{"compound": "TaSr2TlO6", "space_group": "R-3", "method": "r2SCANh", "theoretical Eg [eV]": 3.80}
{"compound": "Al2MgCu2Te5", "space_group": "Cm", "method": "HSE06", "theoretical Eg [eV]": 1.90}
{"compound": "LuIrTeO6", "space_group": "P312", "method": "HSE06", "theoretical Eg [eV]": 2.97}
{"compound": "BiRbO3", "space_group": "Pm-3m", "method": "r²SCAN", "theoretical Eg [eV]": 0.00}
{"compound": "BiCaO2Br", "space_group": "Cmcm", "method": "r2SCAN+rVV10", "theoretical Eg [eV]": 3.66}
{"compound": "BeB2O4", "space_group": "Cmc21", "method": "HSE06", "theoretical Eg [eV]": 9.84}
{"compound": "Pd2AgRbF6", "space_group": "Pmn21", "method": "r²SCAN", "theoretical Eg [eV]": 1.90}
{"compound": "PtP2H2", "space_group": "Fd-3m", "method": "r2SCAN+rVV10", "theoretical Eg [eV]": 1.48}
{"compound": "CrCo3AgSe5", "space_group": "P3m1", "method": "r²SCAN", "theoretical Eg [eV]": 0.31}
{"compound": "HfNaRbTe3", "space_group": "C2/c", "method": "HSE06", "theoretical Eg [eV]": 1.58}
{"compound": "Mo2ScRbO8", "space_group": "P-3m1", "method": "HSE06", "theoretical Eg [eV]": 5.20}
{"compound": "VCuSe2", "space_group": "I-42d", "method": "r2SCAN+rVV10", "theoretical Eg [eV]": 0.19}
{"compound": "Th4BiPbN4", "space_group": "Cmmm", "method": "r2SCAN+rVV10", "theoretical Eg [eV]": 0.00}
{"compound": "TlBS2", "space_group": "Cc", "method": "PBE", "theoretical Eg [eV]": 1.95}
{"compound": "CsCu3TiS4", "space_group": "P2", "method": "HSE06", "theoretical Eg [eV]": 2.24}
{"compound": "Mg2H13B3", "space_group": "R32", "system": "start: r²SCAN", "method": "GW (G0W0 from r2SCAN)", "theoretical Eg [eV]": 9.48}
{"compound": "Mn2La3N5", "space_group": "Immm", "method": "r²SCAN", "theoretical Eg [eV]": 0.00}
{"compound": "NaMg2PBr2", "space_group": "P-3m1", "method": "HSE06", "theoretical Eg [eV]": 3.31}
{"compound": "La2NiO4", "space_group": "I4/mmm", "method": "HSE06", "theoretical Eg [eV]": 2.57, "observed": "band gap = 4.0 eV (K2NiF4 type)"}
{"compound": "SnSc2S", "space_group": "R-3m", "method": "PBE", "theoretical Eg [eV]": 0.00}
{"compound": "C3NCl", "space_group": "P21/m", "method": "HSE06", "theoretical Eg [eV]": 4.88}
{"compound": "rutile MgF2", "space_group": "P42/mnm", "method": "HSE06", "theoretical Eg [eV]": 9.47, "observed": "optical gap = 11.8 eV (single crystal, approximate one-photon absorption edge)"}
{"compound": "Be3O8P2", "space_group": "R3m", "method": "r2SCAN+rVV10", "theoretical Eg [eV]": 5.65}
{"compound": "Au3Pt2K", "space_group": "P6/mmm", "method": "HSE06", "theoretical Eg [eV]": 0.00}
{"compound": "LiVPO4F", "space_group": "P-1", "method": "r2SCAN+U", "theoretical Eg [eV]": 1.37}
{"compound": "RbNaTiO3", "space_group": "C2/c", "method": "HSE06", "theoretical Eg [eV]": 5.32}
{"compound": "vacancy-ordered double perovskite PdK2Cl6", "space_group": "Fm-3m", "method": "HSE06", "theoretical Eg [eV]": 2.25}
{"compound": "Mg3BN3", "space_group": "P63/mmc", "method": "r²SCAN", "theoretical Eg [eV]": 1.83}
{"compound": "WBaN3", "space_group": "P21/c", "method": "HSE06", "theoretical Eg [eV]": 2.28}
{"compound": "TaHf3Lu3O13", "space_group": "R3", "method": "r2SCANh", "theoretical Eg [eV]": 5.14}
{"compound": "CuNi2Si", "space_group": "Fm-3m", "method": "r²SCAN", "theoretical Eg [eV]": 0.00}
{"compound": "TlAs2O6", "space_group": "P-31m", "method": "HSE06", "theoretical Eg [eV]": 2.07}